DFT results

the reaction MoH2(EtCp)2* → MoH(EtCp)2* + H* on Mo(110)
functional: optB88-vdW//rev-vdW-DF2
remark: the same calculation in rev-vdW-DF2 missed its lab check; an adsorbate's ring lies on the surface, and has nearly left its metal; it probably has a faster way to split
intrinsic activation energy of the surface step, from the adsorbed reactant: 0.16 eV